DFT results

1. cubic RhAl in Pm-3m, O atoms randomly occupying interstitial sites, 11.8 per 100 lattice sites: PBEsol (remark: not fully relaxed) shortest distance from O to the nearest O 2.38 Å, shortest distance from O to the nearest Al 1.76 Å, shortest distance from O to the nearest Rh 2.01 Å, shortest distance from Al to the nearest Al 2.69 Å, shortest distance from Al to the nearest Rh 2.32 Å, shortest distance from Rh to the nearest Rh 2.64 Å